## KEu(SO<sub>4</sub>)F (space group P-1)
DFT (r2SCAN) results
mean Bader charge (K): 0.88 e
mean Bader charge (Eu): 1.69 e
mean Bader charge (S): 4.06 e
mean Bader charge (O): -1.45 e
mean Bader charge (F): -0.82 e

## V<sub>4</sub>Mo<sub>4</sub>Cr (space group I4/mmm)
DFT (r2SCAN) results
states at the Fermi level per eV per atom of its element (V 3d): 0.74
states at the Fermi level per eV per atom of its element (Mo 4d): 0.37
states at the Fermi level per eV per atom of its element (Cr 3d): 0.57

## Th<sub>2</sub>Cr<sub>2</sub>C<sub>3</sub> (space group C2/m)
DFT (r2SCAN) results
resistivity times mean free path along worst axis: 51.8 ×10⁻¹⁶ Ω m²

## CuRuF5 (space group Imm2)
DFT (r2SCAN) results
nearest neighbours (Cu–F): 1.89 Å
nearest neighbours (Ru–F): 1.94 Å

## CuHg<sub>2</sub>TeO<sub>6</sub> (space group C2/m)
DFT (r2SCAN) results
energy above hull: 47 meV/atom
cohesive energy: 3.13 eV/atom
density: 9.17 g/cm³
formation energy with spin-orbit coupling: -0.705 eV/atom

## Ca<sub>2</sub>PuBr<sub>6</sub> (space group R-3)
r2SCAN+rVV10 results
distance to the next valence band of its spin: 0.00 eV

## RbCuBr<sub>6</sub> (space group P-1)
r2SCAN+rVV10 results
nearest neighbours (Cu–Br): 2.33 Å
nearest neighbours (Br–Br): 2.47 Å
nearest neighbours (Rb–Br): 3.41 Å

## InVSbO<sub>6</sub> (space group C2/c)
r2SCAN+U results
bulk over shear modulus: 2.14
longitudinal sound speed: 6.76 km/s
transverse sound speed: 3.62 km/s
mean sound speed: 4.05 km/s
Debye temperature: 533 K
minimum lattice thermal conductivity: 1.5 W/(m K)

## potarite (PdHg) (space group P4/mmm)
DFT (r2SCAN) results
remark: metallic, and in good metals electrons carry most of the heat
bulk over shear modulus: 3.55
longitudinal sound speed: 3.50 km/s
transverse sound speed: 1.58 km/s
mean sound speed: 1.79 km/s
Debye temperature: 205 K
minimum lattice thermal conductivity: 0.55 W/(m K)

## Sc<sub>2</sub>Pd<sub>4</sub>GeSi (space group Amm2)
DFT (r2SCAN) results
field gradient Vzz (Ge): 4.03 ×10²¹ V/m²
field gradient's asymmetry (Ge): 0.43
quadrupole coupling size (Ge): 19.1 MHz
highest NQR line (Ge): 3.14 MHz
field gradient Vzz (Si): -1.12 ×10²¹ V/m²
field gradient's asymmetry (Si): 0.84

## Sr<sub>3</sub>NiOs<sub>2</sub>O<sub>9</sub> (space group P-3m1)
r2SCAN+U results
sizes of spin moments (with spin-orbit coupling, Ni): 1.73 μB
sizes of spin moments (with spin-orbit coupling, Os): 1.13 μB

## Nb<sub>2</sub>Pt<sub>3</sub> (space group Immm)
DFT (r2SCAN) results
resistivity times mean free path along worst axis: 19.2 ×10⁻¹⁶ Ω m²